Calculated properties

Crystal & Symmetry & Functional & Shortest Ag–Cl bond length [Å] & Shortest Ag–Br bond length [Å] \\
\hline
Ag6Br5Cl & P3m1 & r²SCAN+rVV10 & 2.62 & 2.69 \\